{"compound": "rhombohedral U3Tl3LiSe8", "space_group": "R-3m, #166", "method": "r2SCAN+rVV10", "electrons per atom (filled shells, Se 4p)": 4.4, "band centre from the valence band top (filled shells, Se 4p) [eV]": -2.54}
{"compound": "monoclinic Sc6SiAs2S3", "space_group": "C2/m, #12", "method": "r²SCAN", "electrons per atom (filled shells, Sc 3d)": 1.9, "band centre from the Fermi level (filled shells, Sc 3d) [eV]": -3.22, "electrons per atom (filled shells, Si 3p)": 3.4, "band centre from the Fermi level (filled shells, Si 3p) [eV]": -2.11, "electrons per atom (filled shells, As 4s)": 1.6, "band centre from the Fermi level (filled shells, As 4s) [eV]": -11.52}
{"compound": "K3AuO", "space_group": "Pm-3m", "method": "r2SCAN+rVV10", "electrons per atom (filled shells, K 3p)": 6.0, "band centre from the valence band top (filled shells, K 3p) [eV]": -13.79, "electrons per atom (filled shells, Au 5d)": 9.9, "band centre from the valence band top (filled shells, Au 5d) [eV]": -3.39, "electrons per atom (filled shells, O 2p)": 5.3, "band centre from the valence band top (filled shells, O 2p) [eV]": -0.46}
{"compound": "C20H10F8O4", "space_group": "P-1", "method": "r2SCAN+rVV10", "electrons per atom (filled shells, C 2p)": 2.5, "band centre from the valence band top (filled shells, C 2p) [eV]": -5.33, "electrons per atom (filled shells, H 1s)": 0.7, "band centre from the valence band top (filled shells, H 1s) [eV]": -5.62, "electrons per atom (filled shells, O 2p)": 4.4, "band centre from the valence band top (filled shells, O 2p) [eV]": -3.72}
{"compound": "LiMnO4·3H2O", "space_group": "P63mc", "method": "r2SCAN+rVV10", "electrons per atom (filled shells, Mn 3d)": 4.7, "band centre from the valence band top (filled shells, Mn 3d) [eV]": -4.13, "electrons per atom (filled shells, O 2p)": 4.8, "band centre from the valence band top (filled shells, O 2p) [eV]": -2.35, "electrons per atom (filled shells, H 1s)": 0.3, "band centre from the valence band top (filled shells, H 1s) [eV]": -6.10}
{"compound": "tetragonal Bi3Pd4CaBa2", "space_group": "P-4m2, #115", "method": "r2SCAN+rVV10", "electrons per atom (filled shells, Bi 6p)": 3.9, "band centre from the Fermi level (filled shells, Bi 6p) [eV]": -2.78}
{"compound": "monoclinic AuPtSrSb2", "space_group": "P21/m, #11", "method": "r²SCAN", "electrons per atom (filled shells, Sb 5p)": 3.7, "band centre from the Fermi level (filled shells, Sb 5p) [eV]": -3.59}
{"compound": "monoclinic GaIn2", "space_group": "C2/m, #12", "method": "r²SCAN", "electrons per atom (filled shells, In 5s)": 1.2, "band centre from the Fermi level (filled shells, In 5s) [eV]": -4.76, "electrons per atom (filled shells, In 5p)": 1.7, "band centre from the Fermi level (filled shells, In 5p) [eV]": -3.68, "electrons per atom (filled shells, Ga 4s)": 1.4, "band centre from the Fermi level (filled shells, Ga 4s) [eV]": -4.97}
{"compound": "Co5FeS8", "space_group": "F-43m", "method": "r²SCAN", "electrons per atom (filled shells, Co 3d)": 7.6, "band centre from the valence band top (filled shells, Co 3d) [eV]": -2.33, "electrons per atom (filled shells, Fe 3d)": 6.4, "band centre from the valence band top (filled shells, Fe 3d) [eV]": -3.15, "electrons per atom (filled shells, S 3p)": 4.6, "band centre from the valence band top (filled shells, S 3p) [eV]": -4.39}
{"compound": "orthorhombic lithium nickel phosphate", "space_group": "Pnma, #62", "method": "r2SCAN+U", "electrons per atom (filled shells, Ni 3d)": 8.2, "band centre from the valence band top (filled shells, Ni 3d) [eV]": -2.19, "electrons per atom (filled shells, P 3p)": 1.0, "band centre from the valence band top (filled shells, P 3p) [eV]": -5.37, "electrons per atom (filled shells, O 2p)": 5.1, "band centre from the valence band top (filled shells, O 2p) [eV]": -3.12}
{"compound": "tetragonal PaCs2OI5", "space_group": "I4mm, #107", "method": "r2SCAN+rVV10", "electrons per atom (filled shells, Cs 5p)": 6.0, "band centre from the valence band top (filled shells, Cs 5p) [eV]": -7.52, "electrons per atom (filled shells, Pa 6d)": 2.4, "band centre from the valence band top (filled shells, Pa 6d) [eV]": -3.14, "electrons per atom (filled shells, Pa 5f)": 1.7, "band centre from the valence band top (filled shells, Pa 5f) [eV]": -1.68}
{"compound": "KBiCuCl5", "space_group": "C2/c", "method": "r2SCAN+rVV10", "electrons per atom (filled shells, K 3p)": 6.0, "band centre from the valence band top (filled shells, K 3p) [eV]": -13.50, "electrons per atom (filled shells, Bi 6s)": 2.0, "band centre from the valence band top (filled shells, Bi 6s) [eV]": -10.71, "electrons per atom (filled shells, Bi 6p)": 1.8, "electrons per atom (filled shells, Cu 3d)": 9.8}
{"compound": "monoclinic AuTlCl3", "space_group": "C2/m, #12", "method": "r2SCAN+rVV10", "electrons per atom (filled shells, Tl 6s)": 2.0, "band centre from the valence band top (filled shells, Tl 6s) [eV]": -3.44, "electrons per atom (filled shells, Tl 6p)": 0.7, "electrons per atom (filled shells, Au 5d)": 9.3, "band centre from the valence band top (filled shells, Au 5d) [eV]": -3.06, "electrons per atom (filled shells, Cl 3p)": 5.4}
{"compound": "orthorhombic RhCoLa2Si4", "space_group": "Amm2, #38", "method": "r²SCAN", "electrons per atom (filled shells, Rh 4d)": 8.4, "band centre from the Fermi level (filled shells, Rh 4d) [eV]": -3.23, "electrons per atom (filled shells, Si 3p)": 2.8, "band centre from the Fermi level (filled shells, Si 3p) [eV]": -3.53}
{"compound": "trigonal InPd3Ti2", "space_group": "P-3m1, #164", "method": "r²SCAN", "electrons per atom (filled shells, In 5p)": 2.6, "band centre from the Fermi level (filled shells, In 5p) [eV]": -3.09}
{"compound": "PbZrO3", "space_group": "Cm", "method": "r²SCAN", "electrons per atom (filled shells, Pb 6s)": 1.8, "band centre from the valence band top (filled shells, Pb 6s) [eV]": -5.57, "electrons per atom (filled shells, Pb 6p)": 0.9, "band centre from the valence band top (filled shells, Pb 6p) [eV]": -2.87, "electrons per atom (filled shells, Zr 4d)": 1.8, "band centre from the valence band top (filled shells, Zr 4d) [eV]": -3.26}